{"compound": "quartz (silica)", "space_group": "P3₂21, #154", "system": "Si-site B neighboring Si-site Ge (B_Si–Ge_Si), defect charge 0, electron spin 1/2, point symmetry ~C1", "method": "HSE06", "net spin on all the B atoms [electrons]": 0.00, "net spin on all the Ge atoms [electrons]": -0.01, "net spin on all the O atoms [electrons]": 1.01, "net spin on all the Si atoms [electrons]": 0.00}
{"compound": "sinoite (disilicon dinitride oxide)", "system": "Si-site B (B_Si), defect charge 0, electron spin 1/2, point symmetry ~C1", "method": "HSE06", "net spin on all the B atoms [electrons]": -0.01, "net spin on all the N atoms [electrons]": 0.93, "net spin on all the O atoms [electrons]": 0.09, "net spin on all the Si atoms [electrons]": 0.00}